First-principles data

## NiAs-type chromium antimonide in P63/mmc, at p = 15 GPa
LDA results
net spin moment: 1.0 μ_B/atom

## PbRuO3 in Pm-3m, at p = 7.5 GPa
GGA-PBEsol results
net spin moment: 0.2 μ_B/atom

## Pb3VO4F3 in R3
r²SCAN results
net spin moment: 0.0 μ_B/atom

## FeCo6 in R-3m
GGA-PBEsol results
net spin moment: 1.7 μ_B/atom

## FeCoO4, sheet, +4% biaxial strain in its plane
LDA results
net spin moment: 0.3 μ_B/atom

## M'-type dysprosium tantalate
GGA-PBE results
net spin moment: 0.8 μ_B/atom

## FeNiB in Ima2, +2.4% uniaxial strain along [010]
r²SCAN results
net spin moment: 0.9 μ_B/atom

## TiMoS2Te2 in P-6m2, -0.75% (0001) biaxial strain
r2SCAN+rVV10 results
net spin moment: 0.0 μ_B/atom

## MnCo2Zn7O10 in P3m1
r²SCAN results
net spin moment: 0.2 μ_B/atom

## LiCuNiF4 in Imma
r²SCAN results
net spin moment: 0.3 μ_B/atom

## MnO2 (manganese dioxide) in P42nm, at p = 12 GPa
GGA-PBE results
net spin moment: 0.0 μ_B/atom

## RuCo in R-3m, lattice parameters set to RuIr values
GGA-PBEsol results
net spin moment: 0.8 μ_B/atom

## Sr2MgOsO6 in Fm-3m
GGA-PBE results
net spin moment: 0.2 μ_B/atom

## Sr2FeTeO6 in Fm-3m
GGA-PBEsol results
net spin moment: 0.4 μ_B/atom

## TaMnRuAl in F-43m, -1.5% biaxial strain in the (001) plane, other dimensions held
GGA-PBE results
net spin moment: 0.2 μ_B/atom

## Fe4PtNi5 in P2/m, -1.5% (100) biaxial strain
GGA-PBEsol results
net spin moment: 1.4 μ_B/atom

## Cs2RbVO3 in P21/c
r²SCAN results
net spin moment: 0.0 μ_B/atom

## Ta4Mo2RuCo in R-3m, -2% biaxial strain in the (0001) plane
GGA-PBEsol results
net spin moment: 0.1 μ_B/atom

## Na2NiCl4 in I41/amd, spins ferromagnetic
r²SCAN results
net spin moment: 0.3 μ_B/atom

## Cr4NbN5 in Immm
GGA-PBEsol results
net spin moment: 1.0 μ_B/atom

## BaCuF4 in Cmc21
rSCAN results
net spin moment: 0.2 μ_B/atom

## Pb2HfRuO6 in Fm-3m
r²SCAN results
net spin moment: 0.2 μ_B/atom

## ordered FeCuIn0.5Al0.5 in P-6m2, at p = 10 GPa
GGA-PBEsol results
net spin moment: 0.7 μ_B/atom

## Ti2Cl3I3 in Amm2
PBE+D3(BJ) results
net spin moment: 0.0 μ_B/atom

## V5CoAs3 in P63/mcm
GGA-PBE results
net spin moment: 0.0 μ_B/atom

## TiBiCo2O6 in R3
GGA-PBE results
net spin moment: 0.3 μ_B/atom

## FeSbO4 in F222, +2.4% biaxial strain in the (100) plane
HSE results
net spin moment: 0.0 μ_B/atom

## Cr3RuAs4 in P2/m
GGA-PBEsol results
net spin moment: 0.9 μ_B/atom

## K3VB2O6 in Pnnm
r²SCAN results
net spin moment: 0.2 μ_B/atom

## BaCrSb2 in I4/mmm, at p = 1.5 GPa
WC results
net spin moment: 0.0 μ_B/atom

## Hf3VCN3 in Amm2, [010]–[001] shear strain: +1.5%
GGA-PBE results
net spin moment: 0.1 μ_B/atom

## VTa2NbO8 in Cmm2
GGA-PBEsol results
net spin moment: 0.3 μ_B/atom